Computed values

r2SCAN gives Si on O's site in HfO2 [P42/nmc] (remark: this charge state isn't settled) a nearest-neighbour Si–O distance, charge state +6 of 1.72 Å, a distance of the Si atom from the lattice site, charge +6 of 2.54 Å, a nearest-neighbour Si–Hf distance, charge state -2 of 2.43 Å and a distance of the Si atom from the lattice site, charge -2 of 0.58 Å.

r2SCAN predicts that an O atom (bonded to 3 In and 1 Zn; 2.91 Å from the defect) at an O vacancy holding one H (charge +1; as H on metal; the missing O was bonded to 2 In and 1 Zn; nearest metals In at 2.1 Å, In at 2.1 Å, Zn at 2.7 Å, Zn at 3.6 Å and Zn at 3.6 Å) in underdense amorphous InGaZnO<sub>4</sub> of density 5.53 g/cm³ (remark: such values missed their lab check; a learned potential made the glass) has a C_Q(¹⁷O) of -1.67 MHz and a η<sub>Q</sub> of 0.21.

rev-vdW-DF2//r2SCAN+rVV10 gives butanethiol adsorbed on bare Ru(10-10) (0.92 nm² cell) (remark: this method missed its lab check on desorption; its electronic state is in doubt; r2SCAN+rVV10's magnetism here may be an artefact) a molecular adsorption energy, E(surface + molecule) − E(surface) − E(molecule) of -2.08 eV.

transition-state theory on r2SCAN+rVV10 predicts that the reaction O-H* + Ta(NMe2)5 → O-Ta(NMe2)4* + HNMe2 (Ta(NMe2)5 = pentakis(dimethylamido)tantalum) on amorphous SiO<sub>2</sub> with a methylated surface, used as a model of SiOCH, having 2.8 Si-CH<sub>3</sub> and 1.4 OH per square nanometer (lateral cell area 1.45 nm², under 10 Pa of gas) (remark: this method missed its lab check on sticking probabilities; one patch of a glass that a learned potential made; the slab may have a lower form) has a log10 of the net turnover frequency in s⁻¹ at 150 °C, neglecting competing reactions of 4.1, a log10 of the net turnover frequency in s⁻¹ at 250 °C, neglecting competing reactions of 4.1, a log10 of the net turnover frequency in s⁻¹ at 350 °C, neglecting competing reactions of 4.0 and a log10 of the net turnover frequency in s⁻¹ at 450 °C, neglecting competing reactions of 3.7.

r2SCAN-D4//PBE0-D3(BJ) gives the gas-phase reaction P(OMe)3 → PH(OMe)2 + HCHO (remark: not checked against measurements) a 298 K reaction enthalpy of 165.0 kJ mol⁻¹.

transition-state theory on r2SCAN+rVV10 gives bis(cyclopentadienyl)ruthenium adsorbed on a full inhibitor layer of acetylacetone (enol) (bound by Hacac + NH2* → C5H7O2* + NH3; 3.4 per nm²), less one molecule per cell, on a-Si<sub>3</sub>N<sub>4</sub> surface bearing 4.3 NH<sub>2</sub> groups and 4.3 NH groups per nm² (slab cell with a surface area of 1.16 nm²) (remark: not checked against measurements; one patch of a glass that a learned potential made; the slab has a lower form; with estimated vibrations) an activation energy of non-dissociative desorption at 250 °C (Arrhenius) of 0.63 eV, a log10 of the prefactor of molecular desorption in s⁻¹ at 250 °C of 16.3, a log10 of the rate coefficient for molecular desorption in s⁻¹ at 150 °C of 8.8, a log10 of the rate coefficient for molecular desorption in s⁻¹ at 250 °C of 10.3 and a log10 of the rate coefficient for molecular desorption in s⁻¹ at 350 °C of 11.2.

optB88-vdW//rev-vdW-DF2 predicts that H loss from cyclo[CH<sub>2</sub>CH<sub>2</sub>CH<sub>2</sub>CH<sub>2</sub>CH<sub>2</sub>CH<sub>2</sub>CH<sub>2</sub>CH]* to the surface, giving cyclo[CH<sub>2</sub>CH<sub>2</sub>CH<sub>2</sub>CH<sub>2</sub>CH<sub>2</sub>CH<sub>2</sub>CHCH]* + H*, on Ir(111) (remark: the same calculation in rev-vdW-DF2 missed its lab check) has a forward activation barrier from the adsorbed reactant of 0.47 eV.

PBEsol gives Ta incorporated on the C sublattice (Ta<sub>C</sub>) in 3C-SiC (defect charge +1, Ta relaxes away from the ideal site) (remark: from a small supercell, whose images affect the defect strongly) a smallest eigenvalue of the on-site force-constant matrix of Ta of 13.7 eV/Å², an on-site force constant of Ta along the intermediate principal axis of 35.0 eV/Å² and an on-site force constant of Ta along the stiffest direction of 35.0 eV/Å².